Computed values

With HSE06, we obtain for tetragonal CoPt₃Al₁₂ intermetallic in P4/mmm (-2.25% (001) biaxial strain) a calculated E_gap of 0.00 eV. Calculations on monoclinic zirconium molybdenum tungsten nitride Zr₆MoWN₁₂ in Cm with HSE06 yield a calculated E_gap of 2.53 eV. With PBEsol, we obtain for rhombohedral In₂PAs in R3̄m an average volume per atom of 27.1 Å3/atom. With r2SCAN, we obtain for CaNiF6 in R-3 (+3.6% biaxial strain in the (11-20) plane) an average volume per atom of 13.1 Å3/atom. Calculations on L12 NbRu3 in Pm-3m (+2.4% uniaxial strain along [110], other dimensions held) with r2SCAN yield an electronic DOS in a window of about ±0.2 eV centered on the Fermi energy of 1.114 states/eV per atom, a Fermi-surface average of vF of 4.797 10⁵ m/s and a σ_uniaxial (tensile > 0) of 10.59 GPa. Calculations on cubic Hf₄Rh₄Sb₃As in P4̄3m with LAK yield a mh* (harmonic average over directions) of 0.309 m_0. With r²SCAN+D3(BJ), we obtain for cubic indium tin antimonide InSnSb in F4̄3m an average volume per atom of 30.2 Å3/atom. With r2SCAN, we obtain for rhombohedral magnesium cadmium zinc telluride MgCd₂Zn₄Te₇ in R3m (+1.5% biaxial strain parallel to (0001), zero out-of-plane strain) a mean nearest-neighbour (NN) spacing of 2.706 angstrom, a distance from tellurium to the closest atom in its first coordination shell of 2.657 angstrom and a largest Te–ligand distance in the first coordination shell of 2.846 angstrom. With PET-OMat-S (machine-learned potential), we obtain for HfZrNi2Au in Cmmm (+1% biaxial strain in the (001) plane) an average volume per atom of 16.4 Å3/atom. Calculations on trigonal Li₃LuBi₂ intermetallic in P3̄m1 with PBEsol yield a calculated E_gap of 0.00 eV. With PBEsol, we obtain for tetragonal Ta₃V₄ intermetallic in I4/mmm an average volume per atom of 15.0 Å3/atom. Calculations on rhombohedral iron aluminum silicide Fe₆AlSi in R3̄m with PBEsol yield an average volume per atom of 10.9 Å3/atom. Calculations on rhombohedral Ti₄IrNi₃ intermetallic in R3̄m (+1.6% (0001) biaxial strain) with HSE06 yield an average volume per atom of 13.9 Å3/atom. Calculations on Mg2ScNi9 in R-3m (-1% biaxial strain in the (0001) plane) with PBEsol yield a calculated E_gap of 0.00 eV. Calculations on a sheet of PbFCl with HSE03 yield a calculated E_gap of 4.34 eV. With PET-OMat-S (machine-learned potential), we obtain for Ru2CoSn in F-43m a formation energy per atom of 0.26 eV atom⁻¹. With r2SCAN, we obtain for tetragonal lead mercury telluride Pb₄HgTe₅ in I4/mmm (+1% (001) biaxial strain) (remark: doubtful: the average over energy may be far from the value at the Fermi level itself, and can even change the other way) an electronic DOS in a window of about ±0.2 eV centered on the Fermi energy of 0.151 states/eV per atom. With rMS-RPBEl, we obtain for orthorhombic Fe₂IrZn intermetallic in Cmmm (up-up-down spin configuration) a calculated E_gap of 0.00 eV. Calculations on monoclinic MnGeSe₄ in P2/m (AFM, alternating (010) planes) with HSE06 yield a calculated E_gap of 0.00 eV. Calculations on orthorhombic InAl₃P₃Sb in Pmm2 with PBEsol (remark: doubtful) yield a me* of 0.30 m_0. With HSE06, we obtain for rhombohedral barium bismuth iodide Ba₂BiI in R3̄m an average volume per atom of 47.4 Å3/atom. With BLYP, we obtain for NiIn₂O₄ spinel (in the ferromagnetic phase) an electronic DOS in a window of about ±0.4 eV centered on the Fermi energy of 0.454 states/eV per atom, a spin polarisation in the vicinity of the Fermi level of -99.38 % and a highest spin moment of any atom of 1.587 μB. With HISS, we obtain for MgVN2 in R-3m (spins alternating (0001) planes) a magnetic moment of 0.00 μB/atom. Calculations on BaAgAl2 in R-3m with r2SCAN yield an average volume per atom of 27.1 Å3/atom.